* Heusler Co2ZrSn: DFT (r2SCAN) m(Co) 1.25 μ_B, m(Zr) -0.18 μ_B